## orthorhombic Y2Pt(001) slab in #62, top layer Y, then Pt
r2SCAN results
scalar surface stress ½ Tr f (positive if tensile): 1.0 N/m

## tetragonal ErPt2Si2(101) slab in #139, top layer a half-occupied layer of Er, then Pt
r2SCAN results
scalar surface stress ½ Tr f (positive if tensile): 1.2 N/m

## tetragonal ScNi2P2(001) slab in #139, top layer a half-occupied layer of Sc, then P
r2SCAN results
scalar surface stress ½ Tr f (positive if tensile): 1.7 N/m

## rhombohedral Ca2RhZn3(01-12) slab in #166, top layer a half-occupied layer of Zn, then Ca
r2SCAN results
scalar surface stress ½ Tr f (positive if tensile): 1.3 N/m

## tetragonal K3O(NO2) in #108, (100) face, top layer K, then O
r2SCAN results
scalar surface stress ½ Tr f (positive if tensile): 0.2 N/m

## trigonal CaAl2Ge2(0001) slab in #164, top layer a half-occupied layer of Ca, then Ge
r2SCAN results
scalar surface stress ½ Tr f (positive if tensile): -0.4 N/m

## tetragonal ordered PbZr0.25Ti0.75O3(100) slab in #107, top layer a half-occupied layer of Pb4O4, then ZrTi3O8
r2SCAN results
scalar surface stress ½ Tr f (positive if tensile): 1.4 N/m

## SrSi2 in P4332, (100) surface, ending in Si over Sr
r2SCAN results
scalar surface stress ½ Tr f (positive if tensile): 0.9 N/m

## triclinic AgRu2(P2O7)2(010) slab in #2, top layer a half-occupied layer of AgRu, then O
r2SCAN results
scalar surface stress ½ Tr f (positive if tensile): -1.0 N/m

## Heusler Ni2ZrGa(110) slab, top layer Ni2ZrGa, then Ni2ZrGa
r2SCAN results
scalar surface stress ½ Tr f (positive if tensile): 4.1 N/m

## rhombohedral InIrSe3(0001) slab in #148, top layer a half-occupied layer of In, then 3 Se
r²SCAN+rVV10 results
scalar surface stress ½ Tr f (positive if tensile): 0.3 N/m

## tetragonal Ba2CrO3F(001) slab in #129, top layer F, then Ba
r²SCAN+U results
scalar surface stress ½ Tr f (positive if tensile): 0.5 N/m

## monoclinic CaBi2O4(110) slab in #15, top layer Bi, then CaO3
r2SCAN results
scalar surface stress ½ Tr f (positive if tensile): 0.3 N/m

## tetragonal FePt2Zn(001) slab in #123, top layer a half-occupied layer of Zn, then Pt
r2SCAN results
scalar surface stress ½ Tr f (positive if tensile): 1.3 N/m

## C1b MnPtSb(100) slab, top layer a half-occupied layer of Pt, then MnSb
r2SCAN results
scalar surface stress ½ Tr f (positive if tensile): 0.6 N/m

## Heusler Ni2FeGa(100) slab, top layer a half-occupied layer of FeGa, then 2 Ni
r2SCAN results
scalar surface stress ½ Tr f (positive if tensile): 2.2 N/m

## orthorhombic HfS3(130) slab in #63, top layer S, then S (out of HfS), Hf (out of HfS), S and S
r²SCAN+rVV10 results
scalar surface stress ½ Tr f (positive if tensile): 0.3 N/m

## orthorhombic Sc4TeS2(130) slab in #63, top layer Te, then Sc
r2SCAN results
scalar surface stress ½ Tr f (positive if tensile): 1.6 N/m

## SrSb2 in P21/m, (10-2) surface, ending in Sb over SrSb
r²SCAN+rVV10 results
scalar surface stress ½ Tr f (positive if tensile): 1.2 N/m

## orthorhombic Sr3Au4Si4(100) slab in #71, top layer Sr3Au4Si4, then Sr3Au4Si4
r2SCAN results
scalar surface stress ½ Tr f (positive if tensile): 0.8 N/m

## monoclinic Y2PdAu(10-1) slab in #11, top layer Pd, then Y
r2SCAN results
scalar surface stress ½ Tr f (positive if tensile): 0.0 N/m

## Ag6SiF12 in R-3, (0001) surface, ending in 3 F over 3 F and 3 Ag
r2SCAN results
scalar surface stress ½ Tr f (positive if tensile): 0.9 N/m

## orthorhombic Ba3Sn2O7(010) slab in #65, top layer O, then Ba
r²SCAN+rVV10 results
scalar surface stress ½ Tr f (positive if tensile): 0.3 N/m

## tetragonal Sc2CuAu3(100) slab in #99, top layer a half-occupied layer of ScCuAu, then ScAu2
r2SCAN results
scalar surface stress ½ Tr f (positive if tensile): 0.9 N/m